Computed values

At the PBEsol on HSE06 geometries level, Cu on Zn's site next to Na on Zn's site in wurtzite ZnO [P63mc] (charge -1, spin 1/2, about Cs symmetry) shows a net spin on all the Cu atoms of 0.58 electrons, a net spin on all the Na atoms of 0.00 electrons, a net spin on all the O atoms of 0.39 electrons and a net spin on all the Zn atoms of 0.03 electrons.